First-principles data

Task: estimate the PET-OMat-S (machine-learned potential) result for cubic Fe13Ge3 in Pm-3m (uniaxial strain ∥ [111]: -3%).
Answer: average volume per atom 11 Å3/atom